DFT results

r2SCAN gives a (130) slab of Ni7Nb2 (C2/m, monoclinic) (spin-unpolarized) a work function Φ of 4.52 eV.